Calculations on Gd2AuSn4 [P-4m2] (+2.4% uniaxial strain along [100]) with DFT (PBE) yield an electronic DOS in a window of about ±0.2 eV centered on the Fermi energy of 0.537 states/eV per atom, a degree of spin polarisation around EF of -20.92 % and a largest local spin magnetic moment μ_spin of 6.963 Bohr magnetons.
Calculations on HfGe₃O₈ [Pmmm] with PW91 yield an electron effective mass m* of 0.23 m₀.
Calculations on TiZn₂ [I4/mmm] with r2SCAN meta-GGA yield an electronic DOS in a window of about ±0.4 eV centered on the Fermi energy of 0.618 states/eV per atom.
Experiment gives La2Ti2O7 (monoclinic perovskite, P21) a band gap of 3.8 eV. Calculations on lanthanum dititanate [Cmc2₁] with PBE+rVV10L yield a computed smallest valence-to-conduction band gap at the same k-point of 2.958 eV.
Calculations on Y₂CoAl₈ [P4/mmm] (constrained to the Y₂CoGa₈ lattice) with DFT (PBEsol) yield an electronic DOS in a window of about ±0.4 eV centered on the Fermi energy of 0.314 states/eV per atom.
With DFT (PBE), we obtain for Y₂CoMnO₆ [P6̄m2] a density ρ of 5.163 g/cc, a ⟨dNN⟩ of 1.981 Å, an a-axis lattice constant of 3.552 Å, a unit-cell parameter c of 11.41 Å and an average distance from the Co site to its 5 nearest neighbors of 1.975 Å.
With SCAN, we obtain for GeTiO₄ [P6₃] (remark: doubtful) an electron effective mass m* of 3.62 m₀.
In experiments on unstrained InAs (F-43m), the density is 5.66 g/cm³ (300 K). With DFT (PBE), we obtain for zinc-blende indium monoarsenide (biaxial ε∥ = +2.25%, (110) plane) a density ρ of 5.196 g/cc, a ⟨dNN⟩ of 2.688 Å, a shortest As–neighbor distance in the first coordination shell of 2.688 Å, a longest center-to-vertex distance in the As coordination polyhedron of 2.714 Å and a (110) out-of-plane strain of -1.396 %.
Calculations on CdZn₃O₄ [Amm2] (constrained to the MgZn₃O₄ lattice) with r2SCAN meta-GGA yield a direction-averaged hole mass mh (harmonic mean) of 0.424 m₀.
Calculations on TlVP2Br2 [P-6m2] (on the lattice of InVP2Br2) with PBE+D3(BJ) yield a computed E_gap of 0.00 eV.
Calculations on TiSeTe [P6₃mc] with PW91 yield a computed E_gap of 0.00 eV.
Calculations on Nb₃TaC₄ [R3̄m] with DFT (PBE) yield an electronic DOS in a window of about ±0.2 eV centered on the Fermi energy of 0.381 states/eV per atom.